Calculated properties

pristine bixbyite In₂O₃(111) surface, ligand transfer O* + SOCl2 → O-SOCl* + Cl*, which hands Cl to a top In atom (originally bonded to 5 O), 1.78 nm² surface cell by HSE06-D3(BJ)//r²SCAN+rVV10 (remark: not checked against measurements; the barrier may be largely the molecule's release from another site; the ligand ends on another atom) → energy barrier from the adsorbed state 0.74 eV, energy of the transition state relative to the isolated reactants -0.38 eV, Eb,rev 2.33 eV
hydrogenated amorphous silicon carbonitride (SiCN:H) with 21% H (modelled as Si46N32C26H28), one Ne atom, at one cell's lowest site, centred 2.21 Å from the nearest atom of the undisturbed glass, closest contact Ne to H 2.22 Å by PBE0-D3(BJ) on r²SCAN+rVV10 geometries (remark: not checked against measurements; the glass is a bond-switching model) → E(host + dissolved gas) − E(host) − E(free gas) -0.02 eV
TaN [P-6m2], free-standing 0.43 nm diameter [2-1-10] nanowire, 4 atoms per repeat, as Ta2N2, 300 K, current along the wire by RPBE on rescaled r²SCAN geometries (remark: not checked against measurements) → ballistic conductance at E − EF = -0.2 eV 1.63 G₀, ballistic conductance at E − EF = -0.1 eV 1.92 G₀, ballistic conductance at E − EF = +0.1 eV 1.52 G₀, ballistic conductance at E − EF = +0.2 eV 1.95 G₀
Ti substituting for Al at the Σ5 (310)[001] symmetric tilt grain boundary in CsCl-type NiAl, 1.29 solute atoms per nm² by PBEsol (remark: not checked against measurements) → E_seg at the most stable site vs. the same site type in bulk NiAl (negative if bound) -0.25 eV
electron-attachment-induced cleavage of vapor-phase FCN into neutral CN and the atomic fluorine anion, parent molecule: cyanogen fluoride by B2GP-PLYP-D3(BJ)//ωB97X-D3(BJ) (remark: not checked against measurements) → thermodynamic threshold energy at 0 K 2.00 eV
beta-Si₃N₄, oxygen at the nitrogen position next to carbon at the silicon position, charge -1, on the N site with 3 Si at 1.73 to 1.74 Å, atom: O with 2 Si at 1.63 to 1.64 Å, part of the defect by PBEsol ΔSCF on r²SCAN geometries (remark: such values missed their lab check) → O 1s core-level shift with respect to O_N in the +1 charge state -2.43 eV
2×1 reconstruction of the clean Si(001) surface, reaction Si4H10(g) → Si2H5* + Si2H5* (dissociative adsorption; the two halves go to facing atoms of two dimer rows) at whichever two nearby dimer atoms give the lowest path (bare Si and bare Si), 2.36 nm² surface cell by r²SCAN+rVV10 (remark: a state with two lone dangling bonds may have a lower, spin-polarized form) → ΔZPE of reaction (separated reactants → product) 0.03 eV
SiO₂ in the amorphous state, one CH4 molecule, bottleneck of one cell, ring = 7 Si + 7 O, d(bottleneck center–nearest atom) = 2.02 Å in the unperturbed host, guest–host d_min = 1.96 Å for H···O by PBE0-D3(BJ) on r²SCAN+rVV10 geometries (remark: not checked against measurements; a learned potential made the glass) → bottleneck energy of the easiest permeation path through the glass, relative to the permeant in vacuum 1.49 eV, diffusion barrier (highest point on the lowest-barrier path through the glass, relative to the lowest-energy site) 1.77 eV
aqueous [Hf(C3H2O4)(OH)4]²⁻, octahedral, singlet, ligand bound by 2 carboxyl O; ligand, in any protonation state: malonate by B3LYP-D4/C-PCM with no outer waters → minimum Hf–O_carboxyl bond distance 2.201 Å, length of the longest hafnium–carboxyl oxygen bond 2.224 Å, min. bond length (Hf-OH) 2.039 Å, Hf–OH bond length (max) 2.081 Å
GaP, chromium at the gallium position by DD-RSH-CAM (remark: this method missed its lab check on levels) → zero-phonon line for electron capture in charge state 0 1.43 eV, Franck–Condon shift for electron capture at charge 0 0.20 eV, ⟨ħω⟩ (e⁻ capture, initial q = 0) 33 meV, lower limit of the Huang-Rhys parameter for electron capture at q = 0 6.0, classical electron capture barrier ΔEb (initial charge 0) 1.93 eV, peak emission energy Eem for electron capture at charge 0 (if radiative) 1.24 eV
polar Pca2₁ phase of ZrO₂ with 12.5 cat.% Al and 12.5 cat.% Nb, cell relaxed to zero stress, single Zr₂₄Al₄Nb₄O₆₄ SQS, lowest-energy polarization inversion path found with no imposed uniformity, 32 f.u. by r2SCAN (remark: not checked against measurements) → polarisation switching barrier 4.3 meV per formula unit
CH₂* → CH* + H* step on the Si-terminated PtSi(011) slab (axes b < a < c) by r²SCAN+rVV10//rev-vdW-DF2 (remark: the same calculation in rev-vdW-DF2 missed its lab check) → activation energy from the adsorbed reactant 1.89 eV
4H-SiC [P6₃mc, hexagonal], silicon monovacancy next to oxygen at the carbon position, 4H polytype, charge -1, spin 1/2, on the hexagonal site of C and the quasi-cubic site of Si, about C1 symmetry, nucleus: C with 3 Si at 1.83 to 1.84 Å, with the most spin by HSE06 → A(¹³C) principal value (smallest in magnitude) 61.9 MHz, middle principal component of the carbon-13 HFC tensor (ordered by magnitude) 62.1 MHz, ¹³C hyperfine principal value Azz (largest in magnitude) 238 MHz, core-polarization contribution to the ¹³C isotropic hyperfine coupling constant -66.9 MHz
polar orthorhombic HfO₂ with Ti substituting for 6.25% of the cations, +2% biaxially strained (111) film, disorder represented by a single Hf₃₀Ti₂O₆₄ SQS, concerted polarization flip, polar and spacer layers exchanging roles by r²SCAN+rVV10 (remark: this method missed its lab check; real films switch at far lower fields) → intrinsic coercive field from the maximum slope of the switching path, forward 10.5 MV/cm, intrinsic coercive field for backward switching, from the steepest slope of the energy path 10.5 MV/cm
zinc blende Si₀.₅Ge₀.₅, tantalum at the silicon position, ordered alloy, lowest-energy configuration for each charge state by HSE06 (remark: not checked against measurements) → relaxation volume of the defect with charge -1, electron chemical potential at the VBM 11.4 Å³, relaxation volume at charge -1, Fermi level at the bottom of the conduction band 14.2 Å³, change in formation energy per unit tensile biaxial strain in the (001) plane for charge state -1 with the Fermi level at the valence band maximum -78 meV/%, linear coefficient of E_f(ε) for uniaxial stress in the [110] direction, ε > 0 in tension, charge state -1, εF at the VBM -38 meV/%
amorphous 2:1:1 indium-gallium-zinc oxide, O atom (neighbours In at 2.08 Å (which has 4 O), In at 2.20 Å (5 O), In at 2.22 Å (5 O), In at 2.23 Å (5 O); 2.3 Å from the defect) at an O vacancy (charge 0; the missing O was bonded to 3 In; nearest metals In at 1.7 Å, In at 1.9 Å, In at 2.3 Å, In at 3.1 Å and Ga at 3.3 Å) by r2SCAN (remark: such values missed their lab check; a learned potential made the glass) → oxygen-17 quadrupolar coupling C_Q -2.18 MHz, η (EFG) 0.18
bare MgO(100), ligand transfer O* + Hacac → O-H* + acac*, which hands acac to a top Mg atom (originally bonded to 5 O), 1.41 nm² cell by HSE06-D3(BJ)//r²SCAN+rVV10 (remark: not checked against measurements) → ΔE_ads before reaction (negative if bound) -1.07 eV, reaction energy from the separated reactants to the product -1.56 eV
low-density amorphous InGaZnO₄ (4.75 g/cm³), Ga atom (neighbours O at 1.83, 1.86 and 1.91 Å; nearest metal Ga at 3.18 Å; 2.68 Å from the defect) with the most spin in its sphere at an O vacancy holding one H (charge 0; as H on metal; the missing O was bonded to 2 Ga and 1 Zn; nearest metals Zn at 1.7 Å, Ga at 1.7 Å, Ga at 2.7 Å, Ga at 3.6 Å and In at 3.8 Å) by HSE06 on r²SCAN geometries (remark: a learned potential made the glass; it may ionize in a larger cell; this form is never the stable one in HSE06) → atomic s spin population ρs in the PAW sphere 0.101 electrons, p component of the local spin magnetization in the PAW sphere 0.079 electrons, net spin of d character in the atom's projector augmented-wave sphere 0.010 electrons
gas-phase reaction Al(CH3CH(CH2)CH3)2(N(CH3)2) → Al(CH3CH(CH2)CH2)(CH3CH(CH2)CH3) + HN(CH3)2 by optB88-vdW//PBE0-D3(BJ) (remark: the same calculation in ωB97M-V missed its lab check on main-group barriers; the saddle lies below the separated products) → enthalpy of activation at 298 K for a single step 153.7 kJ/mol
monoclinic HfO₂ [P2₁/c, monoclinic], gold at the hafnium position, charge +1, atom: Au with 6 O at 1.97 to 2.11 Å, part of the defect by r²SCAN ΔSCF (remark: such values missed their lab check, which had only other elements; the frozen core may make Au's shifts too large; less sure, as charge may have moved towards the hole) → Au 4f core-level shift with respect to Au_Hf in the -3 charge state 4.89 eV, core-hole screening contribution to the Au 4f binding-energy shift with respect to substitutional Au_Hf with charge -3 -1.25 eV
N substituting for one Al atom in the top layer of Al/Sc-terminated Al₃Sc(111), N does not stay on-site when relaxed by rev-vdW-DF2 (remark: this method missed its lab check on pure metals) → ΔE for host + NH₃(g) → host with N in place of one Al + 3/2 H₂(g) + Al(s) 0.27 eV, seg. energy (ref. like site at depth 4.9 Å, negative favors this site) -0.51 eV
O-covered Mo(110) (0.50 ML, threefold sites, 2×1), surface Mo atom (bonded to 2 O and 10 Mo, and to O of the adsorbate; 1.1 Å below the adsorbate-free surface's top heavy atom) beside intact adsorbed BuOH, adsorption density 0.89 nm⁻² by r²SCAN on r²SCAN+rVV10 geometries → ground-state QTAIM charge of Mo 0.69 e, Bader charge on core-ionised Mo, counting the hole's positive charge 0.24 e
Cu_4 on single-layer MoS₂, most favorable adsorption geometry found, cluster unreacted with the surface by PBEsol (remark: the same calculation in r2SCAN+rVV10 missed its lab check) → energy gain per atom on clustering of isolated adatoms (positive if clustering is favourable) 0.61 eV, detachment energy of one atom to an isolated adatom 1.05 eV, energy per atom above the bulk-metal reference 1.67 eV, energy released per atom on forming the adsorbed cluster from free gas-phase atoms (positive if exothermic) 2.41 eV, splitting energy into 2-atom + 2-atom adsorbed clusters 1.32 eV
Si-terminated CoSi₂(111) with subsurface interstitial Cl, 2.0 Cl nm⁻², minimum-energy site for 2.58 Å ≤ depth ≤ 5.16 Å by BEEF-vdW on rescaled rev-vdW-DF2 geometries (remark: the same calculation in rev-vdW-DF2 missed its lab check on pure metals; the thin clean slab is slightly more stable with its upper planes slid; a whole plane shifted sideways, so it may depend on the slab's size) → ΔE_abs(Cl) vs. HCl(g) − ½ H₂(g) (< 0 exothermic) 5.14 eV, energy referenced to chlorine adsorbed on the surface 6.08 eV
bare RuAl(110), surface Al atom (bonded to 6 Ru and 3 Al, and to F of the adsorbate; level with the adsorbate-free surface's top heavy atom) beside reacted CF2 (split into CF (on Ru) and F (on Al)), coverage 1.00 per nm² by PBEsol ΔSCF on r²SCAN+rVV10 geometries (remark: its lab check passed, but had no case like this; other products may be lower) → ΔEB(Al 2p3/2) relative to the substrate line 1.04 eV
ordered Sc₀.₁₂₅Al₀.₈₇₅N [Cm, monoclinic], arsenic at the aluminum position, ordered alloy, Wyckoff position 2a, coordinated by 4 N at an average distance of 1.91 Å by r²SCAN with HSE06 band edges (remark: a charge may not be stable; a further charge may be stable) → lowest value of q among the stable charge states -4 e
the reaction SiCl3I* → SiCl3* + I* on Si-terminated Mo3Si(110) by RPBE//rev-vdW-DF2 (remark: DFT didn't follow the whole path) → TS energy vs. gas-phase reactant 0.54 eV
BSG oxide with a 4:15 B-to-Si atomic ratio (simulation cell Si₃₀B₈O₇₂), reaction Si-O + H2O → Si-OH + H-O of one molecule with one Si-O bond, at one 1.63 Å bond picked for a low transition state and for a low product, with the attacked Si bonded to 4 O, and the leaving O to 1 B and 1 Si at an angle of 137° to the bond by PBE0-D3(BJ) on r²SCAN+rVV10 geometries (remark: not checked against measurements; the glass is a bond-switching model) → energy of the pre-reaction complex relative to the gas-phase molecule and the bare glass -0.09 eV
SiCl₂F₂_ads → SiCl₂F_ads + F_ads on silicon-terminated TaSi₂(10-12) by optB88-vdW//rev-vdW-DF2 (remark: the same calculation in rev-vdW-DF2 missed its lab check; the saddle is mainly another motion than the bond's breaking) → activation energy from the adsorbed reactant 0.71 eV, TS energy vs. gas-phase reactant 0.28 eV
h-BN-like Al₀.₇₅Sc₀.₂₅N with 8.33% Ga substitution on the cation sublattice, layers constrained to be planar, pinned to the wurtzite polymorph's (0001) surface mesh, biaxial in-plane strain of -3%, cation disorder from a single Al₃₂Sc₁₂Ga₄N₄₈ SQS by PBEsol (remark: not checked against measurements) → lattice constant a 3.132 Å, c-axis lattice parameter 4.675 Å
amorphous Al2O3 with 7.2 OH per nm², C atom (bonded to O and 2 C; one of 2 alike) of intact adsorbed acetylacetone (enol), coverage 0.90 per nm² by r²SCAN ΔSCF on r²SCAN+rVV10 geometries (remark: not checked against measurements; one small patch, and a learned potential made the glass; the surface is metastable, as it has a lower form; less sure, as electrons probably drifted into a level that the hole pulls down) → C 1s CLS (ref. C in gas-phase acacH, bonded to O and 2 C, heavy-neighbour distances 1.31, 1.38 and 1.49 Å) 0.22 eV, final-state (screening) part of the C 1s shift (relative to C bonded to O and 2 C in gaseous Hacac, 1.31, 1.38 and 1.49 Å from its heavy neighbours) -1.00 eV
an isolated pair of neutral K and Lu atoms, lowest electronic state found, spin-unrestricted by scalar-relativistic r²SCAN → expectation value of S² at a separation of 0.3 Å 2.01, expectation value of S² at a separation of 0.35 Å 2.01, expectation value of S² at a separation of 0.4 Å 2.01, expectation value of S² at a separation of 0.45 Å 0.00, expectation value of S² at a separation of 0.5 Å 0.00, expectation value of S² at a separation of 0.6 Å 0.00